Simulation summary

| compound | symmetry | system | expt. | method | result |
|---|---|---|---|---|---|
| Al2BiLuO6 | #146 | +2.4% biaxial strain in the (0001) plane, other dimensions held | - | GGA-PBE | electron effective mass 0.48 m_e |
| VTaS5 | #6 | at 6 GPa | - | r2SCAN meta-GGA | density of states within about 0.2 eV of the Fermi level 0.338 states/eV per atom |
| GeSi2O6 | C222 | - | - | r2SCAN meta-GGA | formation energy -2.57 eV/atom |
| TaC | #186 | - | TaC (Fm-3m): formation enthalpy -34.6 kcal/mol, or -0.75 eV/atom (298 K) | GGA-PBEsol | formation energy -0.03 eV/atom |